Computed values

1. orthorhombic La$_{3}$NbN$_{4}$ (#31): DFT-HSE06 calculated band gap 0.00 eV